r2SCAN+U+rVV10 predicts that Cs2TlMn2Cl7 (I4/mmm) has an in-plane (ab) hole effective mass of 10 mₑ and a hole mass parallel to the c-axis of 6.2 mₑ.

r2SCAN+U predicts that CaMo3O(PO4)3 (#11) has a hole effective mass along b of 1.3 mₑ.

r²SCAN gives CaAl4S7 (#31) a hole mass parallel to the c-axis of 1.6 mₑ, a hole effective mass along the a axis of 4.7 mₑ and a hole effective mass along b of 5.0 mₑ.

r2SCAN+U gives nickel sulfate (NiSO4) (#31) a hole effective mass along the a axis of 7.2 mₑ, a hole mass parallel to the c-axis of 10 mₑ and a hole effective mass along b of 27 mₑ.

r2SCAN+rVV10 predicts that PuCl4F (#87) has an in-plane (ab) hole effective mass of 5.2 mₑ and a hole mass parallel to the c-axis of 14 mₑ.

r²SCAN predicts that LaCu3S3 (#162) has an in-plane (ab) hole effective mass of 0.67 mₑ and a hole mass parallel to the c-axis of 1.5 mₑ.

r2SCAN+rVV10 gives TlPbErCl6 (#163) an in-plane (ab) hole effective mass of 1.1 mₑ and a hole mass parallel to the c-axis of 2.5 mₑ.

r2SCAN+rVV10 predicts that Tl2AuBr5 (C2/m) has a hole effective mass along b of 1.2 mₑ, a hole effective mass at 12° from the a axis of 1.4 mₑ and an effective mass of holes at 12° to the ab-plane normal of 2.3 mₑ.

r2SCAN+rVV10 predicts that MnSb4SeS6 (#12) has a hole effective mass along b of 0.66 mₑ, an effective mass of holes at an angle of 14° to [10−1] of 0.67 mₑ and an effective mass of holes at an angle of 19° to [101] of 1.1 mₑ.

r2SCAN+U gives rubidium manganate (Rb2MnO4) (#62) a hole effective mass along b of 3.0 mₑ, a hole effective mass along the a axis of 12 mₑ and a hole mass parallel to the c-axis of 13 mₑ.

r²SCAN gives AcHCl2 (#11) a mh* (7° from c) of 0.71 mₑ, a hole effective mass along b of 3.2 mₑ and a hole effective mass at 7° from the normal to the bc plane of 10 mₑ.

r2SCAN+rVV10 predicts that Rb2KAu3Sb2 (R-3m) has an in-plane (ab) hole effective mass of 0.86 mₑ and a hole mass parallel to the c-axis of 0.35 mₑ.

r2SCAN+U+rVV10 predicts that Mn3GeI8 (R-3m) has an in-plane (ab) hole effective mass of 1.4 mₑ and a hole mass parallel to the c-axis of 4.4 mₑ.

r2SCAN+rVV10 gives Ge2BrCl3 (#12) a hole effective mass at 13° from the normal to the bc plane of 1.1 mₑ, a hole effective mass along b of 4.0 mₑ and a mh* (13° from c) of 5.0 mₑ.

r2SCAN+rVV10 predicts that barium disulfide (BaS2) (#15) has a hole effective mass at 12° from the a axis of 0.95 mₑ, a hole effective mass along b of 2.9 mₑ and an effective mass of holes at 12° to the ab-plane normal of 6.4 mₑ.

r2SCAN+rVV10 predicts that C9H9Br2CuN2 (C2/m) has a hole effective mass along b of 5.3 mₑ.

r2SCAN+rVV10 predicts that C2H6PONSCl2 (P-1) has a hole effective mass at 7° from the b axis of 1.8 mₑ, a hole effective mass at 5° from the a axis of 8.3 mₑ and an effective mass of holes at 3° to the ab-plane normal of 47 mₑ.

r2SCAN+rVV10 predicts that Rb2CuHgCl6 (I4/mmm) has an in-plane (ab) hole effective mass of 1.3 mₑ and a hole mass parallel to the c-axis of 1.7 mₑ.

r²SCAN predicts that CsCO2F (P21/m) has a hole effective mass at 4° from the a axis of 16 mₑ and a hole effective mass along b of 17 mₑ.

r²SCAN gives AgHfO(AsO4) (C2/c) an effective mass of holes at 13° to the ab-plane normal of 6.0 mₑ, a hole effective mass at 13° from the a axis of 7.7 mₑ and a hole effective mass along b of 25 mₑ.

r2SCAN+rVV10 predicts that Sr2Sn(OH)8 (P21/c) has a hole effective mass at 15° from the normal to the bc plane of 5.3 mₑ, a hole effective mass along b of 9.6 mₑ and a mh* (15° from c) of 20 mₑ.

r2SCAN+rVV10 gives K2NbCl4F2 (#12) a hole effective mass along b of 34 mₑ and an effective hole mass along the ab-plane normal of 36 mₑ.

r2SCAN+rVV10 predicts that CsLiCeS3 (#11) has a mh* (7° from c) of 2.9 mₑ, a hole effective mass along b of 4.4 mₑ and a hole effective mass at 7° from the normal to the bc plane of 22 mₑ.

r2SCAN+rVV10 gives NaCa2LaSe4 (#10) an effective mass of holes at an angle of 14° to [101] of 0.66 mₑ, an effective mass of holes at an angle of 13° to [10−1] of 1.5 mₑ and a hole effective mass along b of 1.8 mₑ.

r²SCAN predicts that CaPtO3 (#148) has an in-plane (ab) hole effective mass of 3.5 mₑ and a hole mass parallel to the c-axis of 7.3 mₑ.

r²SCAN gives Cs2ZnF4 (#139) an in-plane (ab) hole effective mass of 2.7 mₑ.

r2SCAN+rVV10 predicts that H6TeO6 (P21/c) has a hole effective mass along b of 13 mₑ, an effective mass of holes at an angle of 23° to [10−1] of 13 mₑ and an effective mass of holes at an angle of 9° to [101] of 20 mₑ.

r²SCAN gives Hf2ON2 (#12) a hole effective mass along b of 0.66 mₑ, a hole effective mass at 20° from the a axis of 1.2 mₑ and an effective mass of holes at 20° to the ab-plane normal of 3.8 mₑ.

r2SCAN+rVV10 predicts that Na2SmAcTe4 (#10) has an effective hole mass mh along the reciprocal axis a* of 0.54 mₑ, a hole mass parallel to the c-axis of 1.5 mₑ and a hole effective mass along b of 1.5 mₑ.

r²SCAN gives Ba2(PO4)I (#14) a hole effective mass along b of 1.3 mₑ, a hole mass parallel to the c-axis of 5.7 mₑ and an effective hole mass mh along the reciprocal axis a* of 42 mₑ.

r2SCAN+U predicts that Ba2NiTe3O12 (#166) has an in-plane (ab) hole effective mass of 3.9 mₑ and a hole mass parallel to the c-axis of 2.7 mₑ.

r2SCAN+rVV10 gives C2H5IN6PbS (P21/c) a hole effective mass along b of 2.4 mₑ, an effective mass of holes at 2° to the ab-plane normal of 3.0 mₑ and a hole effective mass at 2° from the a axis of 9.9 mₑ.